in-plane migration of the substitutional Cl plus Ru-site vacancy pair along the Σ3 (112)[1-10] symmetric tilt boundary of RuAl with the CsCl structure; DFT-PBEsol (remark: not checked against measurements); segregation energy from the same defect in bulk RuAl (negative if bound): -1.58 eV